DFT results

In8Bi4SeS3 (space group C222) by r2SCAN+rVV10 (remark: doubtful: it includes the strain energy of another functional's geometry) -> ΔH_mix relative to In2BiSe (I41/amd) and In2BiS (I41/amd) 1.485 meV/atom
In8Bi4Se3S (space group C222) by PET-OMat-S (machine-learned potential) (remark: doubtful: the cell and its end members may not have kept one structure) -> ΔH_mix relative to In2BiSe (I41/amd) and In2BiS (I41/amd) 1.439 meV/atom